Simulation summary

Crystal  Symmetry  System  Theory  Remark  Result
hexagonal carborundum  P6₃mc  4H phase, stretched in the [21̄1̄3] direction, transverse and shear stresses relaxed  DFT-r2SCAN  -  ε_trans along [011̄0] at ε_axial = +1% -0.1 %; ε_trans along [011̄0] at ε_axial = +2.5% -0.2 %; ε_trans along [011̄0] at ε_axial = +5% -0.3 %; ε_trans along [011̄0] at ε_axial = +7.5% -0.4 %; ε_trans along [011̄0] at ε_axial = +10% -0.4 %; ε_trans along [011̄0] at ε_axial = +12.5% -0.4 %
BAs  F-43m  in tension along [110], other stresses relaxed  DFT-r2SCAN  -  transverse strain perpendicular to the loading direction and to [001] at 15% tensile strain -0.2 %; transverse strain perpendicular to the loading direction and to [001] at 17.5% tensile strain -0.1 %; transverse strain perpendicular to the loading direction and to [001] at 20% tensile strain -0.2 %; transverse strain perpendicular to the loading direction and to [001] at 22.5% tensile strain -0.1 %; transverse strain perpendicular to the loading direction and to [001] at 25% tensile strain -0.2 %; transverse strain perpendicular to the loading direction and to [001] at 27.5% tensile strain -0.2 %
cubic cobalt disilicide  Fm3̄m  CaF2-type, tensile loading along [111] at a fixed hydrostatic tensile stress of 2 GPa, remaining stresses relaxed, σ and ε referenced to the hydrostatic state  DFT-r2SCAN  the structure may change to another form before the highest stress  transverse strain perpendicular to the loading direction and to [11̄0] at 9.4% tensile strain -2.8 %; transverse strain perpendicular to the loading direction and to [11̄0] at 10% tensile strain -3.0 %; transverse strain perpendicular to the loading direction and to [11̄0] at 12.5% tensile strain -3.5 %; transverse strain perpendicular to the loading direction and to [11̄0] at 15% tensile strain -3.9 %; transverse strain perpendicular to the loading direction and to [11̄0] at 17.5% tensile strain -4.2 %; transverse strain perpendicular to the loading direction and to [11̄0] at 20% tensile strain -4.5 %
aluminium nitride  P6₃mc  ordered alloy with B substituting for 1 of 6 Al atoms, WZ structure, P31m Al₅BN₆ cell, charge state q = 0, tension ∥ [0001], other σij = 0  DFT-r2SCAN  -  ε_trans along [21̄1̄0] at ε_axial = +8.8% -1.2 %
orthorhombic nickel monosilicide  Pnma  MnP-type, b < a < c, uniaxial tension along [110], all other stress components relaxed  DFT-r2SCAN  the structure may change to another form before the highest stress  ε_trans along [001] at ε_axial = +12.8% -0.5 %; ε_trans along [001] at ε_axial = +13.1% -0.4 %; ε_trans along [001] at ε_axial = +13.8% -0.6 %; ε_trans along [001] at ε_axial = +15% -0.9 %; ε_trans along [001] at ε_axial = +17.5% -1.4 %
cubic aluminium  Fm3̄m  stretched along [111] with all other stress components relaxed to a constant 8 GPa hydrostatic pressure, stress and strain in excess of their hydrostatic values  DFT-r2SCAN  -  transverse strain perpendicular to the loading direction and to [11̄0] at 1% tensile strain -0.3 %; transverse strain perpendicular to the loading direction and to [11̄0] at 2.5% tensile strain -0.6 %; transverse strain perpendicular to the loading direction and to [11̄0] at 5% tensile strain -1.1 %; transverse strain perpendicular to the loading direction and to [11̄0] at 7.5% tensile strain -1.6 %; transverse strain perpendicular to the loading direction and to [11̄0] at 10% tensile strain -1.9 %; transverse strain perpendicular to the loading direction and to [11̄0] at 12.5% tensile strain -2.3 %
rhombohedral LN  R3c  LiNbO₃ prototype, [21̄1̄0] tensile loading, all other stresses zero  DFT-r2SCAN  -  transverse strain perpendicular to the loading direction and to [011̄0] at 8.7% tensile strain -1.2 %; transverse strain perpendicular to the loading direction and to [011̄0] at 10% tensile strain -1.1 %; transverse strain perpendicular to the loading direction and to [011̄0] at 12.5% tensile strain -1.0 %
tetragonal moly disilicide  I4/mmm  C11b, tension ∥ [110], all other σij = 0  DFT-r2SCAN  -  transverse strain perpendicular to the loading direction and to [001] at 1% tensile strain -0.1 %; transverse strain perpendicular to the loading direction and to [001] at 2.5% tensile strain -0.2 %; transverse strain perpendicular to the loading direction and to [001] at 5% tensile strain -0.5 %; transverse strain perpendicular to the loading direction and to [001] at 7.5% tensile strain -0.7 %; transverse strain perpendicular to the loading direction and to [001] at 10% tensile strain -0.9 %
cubic molybdenum  Im3̄m  under uniaxial tension along [221], all other stress components relaxed  DFT-r2SCAN  past the first instability in r2SCAN  transverse strain perpendicular to the loading direction and to [11̄0] at 22.5% tensile strain -6.6 %; transverse strain perpendicular to the loading direction and to [11̄0] at 25% tensile strain -7.4 %; transverse strain perpendicular to the loading direction and to [11̄0] at 27.5% tensile strain -8.4 %
cubic copper  Fm3̄m  under uniaxial tension along [210], all other stress components relaxed  DFT-r2SCAN  -  transverse strain perpendicular to the loading direction and to [001] at 1% tensile strain -0.1 %; transverse strain perpendicular to the loading direction and to [001] at 2.5% tensile strain -0.2 %; transverse strain perpendicular to the loading direction and to [001] at 5% tensile strain 0.2 %; transverse strain perpendicular to the loading direction and to [001] at 6.2% tensile strain 0.6 %; transverse strain perpendicular to the loading direction and to [001] at 7.5% tensile strain 1.2 %; transverse strain perpendicular to the loading direction and to [001] at 8.8% tensile strain 2.0 %
CdTe  F-43m  in tension along [110], other stresses relaxed  DFT-r2SCAN  -  ε_trans along [001] at ε_axial = +26.2% -24.3 %; ε_trans along [001] at ε_axial = +27.5% -25.9 %
hexagonal tantalum mononitride  P6̄m2  structure type WC, [0001] tensile test at a constant 4 GPa confining pressure, otherwise relaxed, stress and strain zeroed after hydrostatic loading  DFT-r2SCAN  -  transverse strain perpendicular to the loading direction and to [21̄1̄0] at 15% tensile strain -1.7 %
cubic titanium mononitride  Fm3̄m  stretched along [100] with all other stress components relaxed to a constant 4 GPa hydrostatic pressure, stress and strain in excess of their hydrostatic values  DFT-r2SCAN  past the first instability in r2SCAN  transverse strain perpendicular to the loading direction and to [010] at 10% tensile strain -1.4 %; transverse strain perpendicular to the loading direction and to [010] at 12.5% tensile strain -1.8 %; transverse strain perpendicular to the loading direction and to [010] at 15% tensile strain -2.1 %; transverse strain perpendicular to the loading direction and to [010] at 17.5% tensile strain -2.4 %; transverse strain perpendicular to the loading direction and to [010] at 20% tensile strain -2.7 %
gallium(III) arsenide  F4̄3m  ordered alloy with C substituting for 1 of 8 Ga atoms, F4̄3m Ga₇CAs₈ cell, zero net charge, [111] tensile loading, transverse and shear stresses relaxed  DFT-r2SCAN  run without spin, though a magnetic state lies lower at the highest stress  ε_trans along [11̄0] at ε_axial = +10.6% -1.8 %; ε_trans along [11̄0] at ε_axial = +11.2% -1.8 %
rhombohedral lithium metatantalate  R3c  LiNbO₃ prototype, [0001] tensile loading, all other stresses zero  DFT-r2SCAN  -  transverse strain perpendicular to the loading direction and to [21̄1̄0] at 1% tensile strain -0.3 %; transverse strain perpendicular to the loading direction and to [21̄1̄0] at 2.5% tensile strain -0.7 %; transverse strain perpendicular to the loading direction and to [21̄1̄0] at 5% tensile strain -1.3 %; transverse strain perpendicular to the loading direction and to [21̄1̄0] at 7.5% tensile strain -1.8 %; transverse strain perpendicular to the loading direction and to [21̄1̄0] at 10% tensile strain -2.3 %; transverse strain perpendicular to the loading direction and to [21̄1̄0] at 12.5% tensile strain -2.7 %
cubic elemental silicon  Fd3̄m  under uniaxial tension along [100], all other stress components relaxed  DFT-r2SCAN  -  transverse strain perpendicular to the loading direction and to [010] at 15% tensile strain -2.8 %; transverse strain perpendicular to the loading direction and to [010] at 17.5% tensile strain -3.0 %; transverse strain perpendicular to the loading direction and to [010] at 20% tensile strain -3.2 %; transverse strain perpendicular to the loading direction and to [010] at 22.5% tensile strain -3.5 %; transverse strain perpendicular to the loading direction and to [010] at 25% tensile strain -3.8 %; transverse strain perpendicular to the loading direction and to [010] at 27.5% tensile strain -4.5 %